First-principles data

Formula, Symmetry, Case, Theory, Remark, Result
tetragonal Al2 Nb1 Rh1 Ru2, P4mm, "(110)-oriented surface, 8.6 Å film", GAM, -, E_vac − E_F 4.43 eV
hexagonal Co5 Mo1, P-62m, -, GGA-PBEsol, without LO-TO splitting, highest phonon wavenumber at q = 0 (without LO–TO splitting) 299 cm^-1
tetragonal Bi1 Y1 Zr1, I4/mmm, -, r2SCAN meta-GGA, -, a-axis length 4.334 Å; c 16.98 Å; density 8.107 g cm⁻³; average nearest-neighbor distance ⟨d_NN⟩ 3.117 Å; separation of the closest pair of atoms 3.064 Å
α-uranium disilicide, -, "(100)-oriented surface, 3.8 Å film", GGA-PBEsol, -, γ_surf 2.00 J/m^2
monoclinic Cd1 O4 Sn1 Zn2, Pm, "In dopant on a Cd site, 1 in 4", r2SCAN+rVV10, "doubtful: the moment doesn't fit the electron count, so bands are partly filled on this k-mesh", cell spin magnetic moment 0.556 μ_B; maximum spin magnetic moment on a single atom 0.030 μ_B
tetragonal Co1 O6 Sr2 Tc1, I4/m, "(100)-oriented surface, 5.5 Å film", HISS, not the ground state; doubtful: this k-mesh is coarse for a metal, ionization potential (IP) 5.88 eV
hexagonal Rh2 Sn1 Y1, P6_3/mmc, -, r2SCAN meta-GGA, -, density of electronic states g(E) within roughly 0.2 eV on either side of the Fermi level 0.668 states/eV per atom
orthorhombic Ag2 Ir1 Zn8, Immm, "(001)-oriented surface, 11.3 Å film", HISS, -, E_vac − E_F 4.04 eV
NbRhAs2, Pnma, -, GGA-PBEsol, -, formation energy -0.64 eV per atom
Ti3SnO8, Immm, -, HSE06 hybrid DFT, -, m_e* 0.85 m₀
trigonal Al5 Ni1, P-3m1, "(10-10)-oriented surface, 7.3 Å film", DFT-LDA, -, density of electronic states g(E) within roughly 0.2 eV on either side of the Fermi level 0.468 states/eV per atom
rhombohedral Au4 Ca2 Mg1 Sr1, R-3m, -, GGA-PBEsol, -, formation energy -0.66 eV per atom
KGaPo2, I4/mcm, "(101) surface, 8.2 Å film", HISS, -, electron affinity (EA) 3.23 eV
HgB2C8N8, P-3m1, -, MACE-MPA-0+D3(BJ) (machine-learned potential), -, formation energy 0.30 eV per atom
KCuH2, I-42d, "Mg substituting for Cu, 1 in 8", HSE06 hybrid DFT, doubtful, cell spin magnetic moment 1 μ_B
monoclinic Pd7 Pt3, C2/m, "(100)-oriented surface, 6.9 Å film", r2SCAN meta-GGA, doubtful, density of electronic states g(E) within roughly 0.2 eV on either side of the Fermi level 1.806 states/eV per atom
Ni12ZnSb3, P4/mmm, -, HSE06 hybrid DFT, -, formation energy -0.14 eV per atom
trigonal I1 K1 O6 Pt1, P312, -, HSE06 hybrid DFT, -, calculated electronic band gap 4.00 eV
monoclinic Au2 F8 Sb1, C2/m, "two-dimensional structure, 2 layers", HSE06+D3(BJ), "doubtful: the k-mesh, or the interpolation on it, may be too coarse", E_vac − E_F 8.18 eV
orthorhombic Ag3 Pd13, Amm2, "neutral Pd vacancy (site 4 of 7), 32-atom cell", AM05, -, density of electronic states g(E) within roughly 0.4 eV on either side of the Fermi level 1.376 states/eV per atom
SrAgAl2Si, Imm2, "(010) surface, 4.4 Å film", r2SCAN meta-GGA, -, γ_surf 0.92 J/m^2
AgIn2Te3I, Cm, "Cl substituting for Te (next to 3 In), 8.33% Cl", DFT-LDA, -, calculated HOMO-LUMO energy gap ΔE_HL 0.000 eV
LaCrP2O8, P-3, -, PBEsol+DMFT, -, largest paramagnetic-state d-shell local moment at long times 2.939 μ_B; maximum short-time (τ = 0) d-shell moment 3.071 μ_B
tetragonal Br5 Cl1 Rb2 W1, I4mm, "I dopant on a Br site (site 1 of 2), 1 in 20", r2SCAN+SOC, -, density of electronic states g(E) within roughly 0.4 eV on either side of the Fermi level 0.659 states/eV per atom
trigonal Al2 C2 Hf3 Nb1, P3m1, "neutral Hf vacancy (site 3 of 3), 32-atom cell, from the pure elements", PET-OMAD-S (machine-learned potential), -, formation enthalpy 5.22 eV
orthorhombic Mg1 O5 Si2, Cmcm, -, rigid-ion Morse (force field), doubtful: it relaxed to a cell whose proportions differ from the given one's by over 8%, Hill shear modulus 71.78 GPa; polycrystalline Young's modulus (Hill) 185.9 GPa; Poisson's ratio (Hill) 0.295; longitudinal wave speed c_L in a polycrystal 8.639 km/s; polycrystalline transverse sound velocity 4.657 km/s; elastic Debye temperature θ_D 716.9 K
rhombohedral Al1 Cr3 Mn1 Se8 Zn1, R3m, -, MS-PBEl, -, calculated electronic band gap 0.84 eV
tetragonal Ge3 La2 O2 Sc4, I4/mmm, "(101)-oriented surface, 4.2 Å film", DFT-LDA, -, density of electronic states g(E) within roughly 0.2 eV on either side of the Fermi level 0.911 states/eV per atom
rhombohedral Ni1 Rh1 Sb2 Ti2, R3m, "(11-20)-oriented surface, 4.2 Å film", GGA-PBEsol, -, electron affinity (EA) 4.20 eV
trigonal ordered Ba0.5Ca0.5AgZn, P-3m1, "(11-20)-oriented surface, 7.0 Å film", r2SCAN+SOC, -, E_vac − E_F 3.06 eV
KZnP, P-6m2, "(11-20) surface, 8.1 Å film", GGA-PBEsol, -, γ_surf 0.58 J/m^2
orthorhombic Mo1 Ta3, Pmma, "neutral Ta vacancy (site 2 of 3), 32-atom cell, Mo-rich", GGA-PBEsol, -, formation enthalpy 3.36 eV